## Se$_{8}$TaW$_{3}$ (P$\bar{6}$m2), (0001) biaxial strain, ε = +1.6%
rev-vdW-DF2 results
V/N: 21.5 Å³ per atom

## FeGe$_{3}$Ir$_{4}$Sr$_{2}$ (P$\bar{4}$m2), -1.5% axial strain in the [110] direction
DFT-r2SCAN results
near-Fermi-level density of states (DOS, window half-width ≈ 0.2 eV): 0.482 states/eV per atom
spin polarization near the Fermi level: -27.06 %
largest local magnetic moment (spin contribution): 3.244 μB
ΔE vs. the undeformed cell: 2.202 meV/atom
uniaxial stress (tension positive): -2.488 GPa